Simulation summary

ordered Zr₀.₂₅Ti₀.₇₅Zn [P4mm] | HISS | computed electronic band gap: 0.00 eV
InLiNa₄O₄ [C2] | HSE06 | computed electronic band gap: 2.23 eV